Calculated properties

| compound | case | method | remark | ⟨ICOHP⟩ of intact Ag–Ag back bonds, before modification, surface Ag sites taking up 1 added Br [eV] | post-modification mean ICOHP of surviving Ag-Ag back bonds at surface Ag bonded to 1 added Br [eV] |
|---|---|---|---|---|---|
| Br adsorbed on clean Ag(100), coverage 0.8 nm⁻² | periodic surface cell, 1.33 nm² in area | r²SCAN+rVV10 | from a provisional projection | -0.65 | -0.61 |